B2GP-PLYP-D3(BJ)//ωB97X-D3(BJ) predicts that the gas-phase dissociative electron attachment e⁻ + ZnMe(CF3) → Zn(CF3)⁻ + CH3 (remark: not checked against measurements) has a reaction threshold energy from thermochemistry at 0 K of 1.36 eV.

PBE0-D3(BJ)//ωB97X-D3(BJ) predicts that the gas-phase dissociative ionization e⁻ + ZnEt(NEtMe) → Zn(NEtMe)⁺ + C2H5 + 2 e⁻ (remark: not checked against measurements) has a reaction threshold energy from thermochemistry at 0 K of 9.92 eV.

PBE0-D3(BJ)//ωB97X-D3(BJ) predicts that the electron-induced loss of a singly charged chlorine cation from gas-phase SiOCl2 leaving neutral SiOCl and 2 free electrons (remark: not checked against measurements) has a reaction threshold energy from thermochemistry at 0 K of 17.22 eV.

r2SCAN-D4//ωB97X-D3(BJ) predicts that the gas-phase dissociative electron attachment e⁻ + Sn(NHMe)(NEtMe) → Sn(NHMe)⁻ + NEtMe (remark: not checked against measurements) has a reaction threshold energy from thermochemistry at 0 K of 1.75 eV.

B2GP-PLYP-D3(BJ)//ωB97X-D3(BJ) gives the reaction TaH2Cl(g) + e⁻ → TaH2(g) + Cl⁻(g) (remark: not checked against measurements; a ground state's spin is unsure) a reaction threshold energy from thermochemistry at 0 K of 1.80 eV.

B2GP-PLYP-D3(BJ)//ωB97X-D3(BJ) predicts that the gas-phase ion-pair formation e⁻ + Mo(CO)5(CNMe) → Mo(CO)5⁺ + CNMe⁻ (as loosely held pieces) + e⁻ (CNMe: methyl isocyanide) (remark: not checked against measurements) has a reaction threshold energy from thermochemistry at 0 K of 10.59 eV.

B2GP-PLYP-D3(BJ)//ωB97X-D3(BJ) gives the reaction GeHF2Cl(g) + e⁻ → GeHF2(g) + Cl⁻(g) (remark: not checked against measurements) a reaction threshold energy from thermochemistry at 0 K of 0.58 eV.

ωB97M-V//ωB97X-D3(BJ) predicts that the gas-phase ion-pair formation e⁻ + Se2 → Se⁺ + Se⁻ + e⁻ (parent molecule: diselenium) (remark: not checked against measurements) has a reaction threshold energy from thermochemistry at 0 K of 10.88 eV.

PBE0-D3(BJ)//ωB97X-D3(BJ) predicts that the gas-phase dissociative ionization e⁻ + GeH3(vinyl) → GeH2(vinyl)⁺ + H + 2 e⁻ (remark: not checked against measurements) has a reaction threshold energy from thermochemistry at 0 K of 10.52 eV.

r2SCAN-D4//ωB97X-D3(BJ) gives the reaction OsOCl3(g) + e⁻ → OsOCl2(g) + Cl⁻(g) (remark: not checked against measurements) a reaction threshold energy from thermochemistry at 0 K of -0.69 eV.

B2GP-PLYP-D3(BJ)//ωB97X-D3(BJ) gives gas-phase CO⁺ formation via e⁻ + PtCl2(CO)2 → PtCl2(CO) + CO⁺ + 2e⁻ (remark: not checked against measurements) a reaction threshold energy from thermochemistry at 0 K of 15.93 eV.

PBE0-D3(BJ)//ωB97X-D3(BJ) predicts that electron-attachment-induced dissociation of gaseous HfH into H⁻ and a neutral hafnium atom (remark: not checked against measurements; an atom's spin-orbit lowering may be too small) has a reaction threshold energy from thermochemistry at 0 K of 2.07 eV.